DFT results

[hybrid DFT (HSE06)] YAgS2 [P3m1]: calculated minimum vertical band gap = 3.301 eV